DFT results

| compound | symmetry | case | functional | result |
|---|---|---|---|---|
| Y<sub>3</sub>PtAl<sub>3</sub>Sn<sub>2</sub> | P-62m | using the Y<sub>3</sub>CoAl<sub>3</sub>Sn<sub>2</sub> cell parameters | MS2 | density of states within about 0.2 eV of the Fermi level 0.475 states/eV per atom |
| Sn<sub>3</sub>NbGa<sub>2</sub>N<sub>2</sub> | P3m1 | - | HSE06 | density of states within about 0.2 eV of the Fermi level 0.328 states/eV per atom |
| Ca<sub>2</sub>FeCo<sub>3</sub>Si<sub>2</sub>P<sub>2</sub> | C2 | biaxial ε<sub>∥</sub> = -2.4%, (001) plane | r2SCAN | density of states within about 0.2 eV of the Fermi level 0.417 states/eV per atom; energy relative to the unstrained cell 15.20 meV/atom; mean in-plane stress, positive in tension -7.532 GPa |
| CuAl<sub>4</sub> | R-3m | - | PBEsol | density of states within about 0.2 eV of the Fermi level 0.373 states/eV per atom; shear modulus (Hill average) 36.87 GPa; Young's modulus (Hill average) 97.89 GPa; elastic constant C11 140.5 GPa; elastic constant C12 66.63 GPa; elastic constant C13 68.45 GPa |
| CuGaSn<sub>2</sub>O<sub>6</sub> | R3 | - | PBEsol | density of states within about 0.2 eV of the Fermi level 0.730 states/eV per atom; shear modulus (Hill average) 58.49 GPa; Young's modulus (Hill average) 156.1 GPa; elastic constant C11 294.5 GPa; elastic constant C12 149.3 GPa; elastic constant C13 92.39 GPa |
| dinickel germanide (Ni<sub>2</sub>Ge) | P6<sub>3</sub>/mmc | biaxial ε<sub>∥</sub> = -1%, (0001) plane | HSE06 | density of states within about 0.2 eV of the Fermi level 0.402 states/eV per atom; energy relative to the unstrained cell 3.073 meV/atom; mean in-plane stress, positive in tension -4.467 GPa |
| ordered Ca<sub>2</sub>Pd<sub>2</sub>Mg<sub>0.5</sub>Zn<sub>0.5</sub> | C2/m | - | PBEsol | density of states within about 0.2 eV of the Fermi level 0.402 states/eV per atom; shear modulus (Hill average) 28.42 GPa; Young's modulus (Hill average) 74.46 GPa; Poisson's ratio (Hill average) 0.310; longitudinal speed of sound in a polycrystal 4.431 km/s; transverse speed of sound in a polycrystal 2.326 km/s |
| CuInSb | P21/m | - | HSE06 | density of states within about 0.2 eV of the Fermi level 0.340 states/eV per atom |
| RuPt | P4/mmm | using the FePt cell parameters | PBEsol | density of states within about 0.2 eV of the Fermi level 1.234 states/eV per atom; mean Fermi velocity 5.307 10⁵ m/s |
| HfIrCu | Cmcm | biaxial ε<sub>∥</sub> = -2.25%, (010) plane | HSE06 | density of states within about 0.2 eV of the Fermi level 0.424 states/eV per atom; energy relative to the unstrained cell 14.37 meV/atom; mean in-plane stress, positive in tension -6.495 GPa |
| BaLa2Se3 | P-3m1 | +2.4% shear strain between [11-20] and [0001] | PBEsol | density of states within about 0.2 eV of the Fermi level 0.467 states/eV per atom; energy relative to the unstrained cell 2.687 meV/atom; shear stress 1.228 GPa |
| Ba<sub>2</sub>CuO<sub>4</sub> | I4/mmm | - | vdW-DF3-opt2 | density of states within about 0.2 eV of the Fermi level 0.563 states/eV per atom |
| Ta2Mo2CN3 | Pm | - | LDA (VWN) | density of states within about 0.2 eV of the Fermi level 0.267 states/eV per atom |
| MnAu5 | P-62m | at 6 GPa | PBEsol | density of states within about 0.2 eV of the Fermi level 0.432 states/eV per atom; spin polarisation near the Fermi level -30.87 %; largest spin moment on one atom 4.013 μB |
| W<sub>3</sub>RhAl<sub>4</sub> | Cmmm | - | r2SCAN | density of states within about 0.2 eV of the Fermi level 0.435 states/eV per atom |
| CoPdSn2 | P-3m1 | - | PBEsol | density of states within about 0.2 eV of the Fermi level 0.569 states/eV per atom; mean Fermi velocity 6.072 10⁵ m/s; shear modulus (Hill average) 47.10 GPa; Young's modulus (Hill average) 126.2 GPa; elastic constant C11 167.7 GPa; elastic constant C12 117.8 GPa |